Calculated properties

formula & space group & functional & result \\
\hline
Pb$_{2}$BiF$_{11}$ & Ibam & r²SCAN & mean Bader basin volume (Pb) 12.6 Å³; mean Bader basin volume (Bi) 15.7 Å³; mean Bader basin volume (F) 14.9 Å³ \\
NaNpGeO$_{5}$ & C2/c & HSE & calculated least direct gap 3.33 eV \\
LiPaNi$_{4}$ & F-43m & r²SCAN & interband ε2 (0.5 eV) 125; interband ε2 (0.75 eV) 55; interband ε2 (1 eV) 37; interband ε2 (1.25 eV) 23; interband ε2 (1.5 eV) 37; interband ε2 (2 eV) 24 \\
NaCd2Cl5 & Cmcm & r2SCAN+rVV10 & energy of formation -1.6 eV/atom \\
C$_{7}$H$_{15}$NaO$_{7}$Te & P2$_{1}$ & r2SCAN+rVV10 & electron density of states mass 2.3 m_e; effective density of conduction states at 300 K 8.7e+19 per cm³; distance to the next conduction band 0.34 eV; hole mass 4.5 m_e; hole density of states mass 6.5 m_e; effective density of valence states at 300 K 4.2e+20 per cm³ \\
ZrCoGe & Pnma & r²SCAN & resistivity times mean free path along worst axis 26.3 ×10⁻¹⁶ Ω m² \\
Sc2O3 & Pna21 & r2SCAN + spin-orbit coupling & valence spin splitting 0.00 meV; conduction spin splitting 0.00 meV \\
Ag$_{3}$CuF$_{7}$ & Cm & HSE & calculated least direct gap 0.09 eV \\